Simulation summary

r2SCAN meta-GGA gives CmRhIr (Imma, #74) a L* value of 84, a colour parameter a* of 0.00, a CIELAB yellow-blue coordinate b* of 5 and a C* (CIELAB color) of 5.
r2SCAN meta-GGA predicts that intermetallic NbNi6Ga (P4/mmm, #123) has a L* value of 83, a colour parameter a* of 4, a CIELAB yellow-blue coordinate b* of 1 and a C* (CIELAB color) of 4.
r2SCAN+rVV10 gives intermetallic La3Pt2 (R-3m, #166) a L* value of 82, a colour parameter a* of -5, a CIELAB yellow-blue coordinate b* of 16 and a C* (CIELAB color) of 17.
r2SCAN meta-GGA gives intermetallic Y5Ru4Pt (P4/mmm, #123) a L* value of 74, a colour parameter a* of 4, a CIELAB yellow-blue coordinate b* of 10 and a C* (CIELAB color) of 11.
r2SCAN meta-GGA gives intermetallic Mg8AuSn2 (Immm, #71) a L* value of 89, a colour parameter a* of -1, a CIELAB yellow-blue coordinate b* of -1 and a C* (CIELAB color) of 2.
r2SCAN meta-GGA predicts that In5Ga2 (P-1) has a L* value of 94, a colour parameter a* of 0.00, a CIELAB yellow-blue coordinate b* of 1 and a C* (CIELAB color) of 1.
r2SCAN meta-GGA predicts that Rh8AuB5 (C2/m) has a L* value of 76, a colour parameter a* of 3, a CIELAB yellow-blue coordinate b* of 5 and a C* (CIELAB color) of 6.
r2SCAN meta-GGA gives the vanadium chromium iridium silicide VCrIrSi (F-43m, #216) a L* value of 83, a colour parameter a* of 1, a CIELAB yellow-blue coordinate b* of 1 and a C* (CIELAB color) of 1.
r2SCAN meta-GGA predicts that ordered Ti2Te2.5S0.5 (C2/m, #12) has a L* value of 71, a colour parameter a* of 2, a CIELAB yellow-blue coordinate b* of 3 and a C* (CIELAB color) of 3.
r2SCAN meta-GGA gives the calcium palladium zinc antimonide Ca2Pd5Zn2Sb (P4/mbm, #127) a L* value of 79, a colour parameter a* of 4, a CIELAB yellow-blue coordinate b* of 1 and a C* (CIELAB color) of 4.
r2SCAN+rVV10 gives the strontium palladium antimonide Sr3Pd4Sb4 (Immm, #71) a L* value of 69, a colour parameter a* of 2, a CIELAB yellow-blue coordinate b* of 6 and a C* (CIELAB color) of 7.
r2SCAN meta-GGA gives intermetallic Mg2Ga (Pnma, #62) a L* value of 90, a colour parameter a* of 0.00, a CIELAB yellow-blue coordinate b* of -2 and a C* (CIELAB color) of 2.